Calculated properties

| Crystal | Symmetry | Case | Theory | Remark | Specific surface energy [J m-2] |
|---|---|---|---|---|---|
| Ti3Sn | Cmcm | (010) surface, 5.2 Å film | rev-vdW-DF2 | doubtful: it includes the strain energy of another functional's geometry | 1.7 |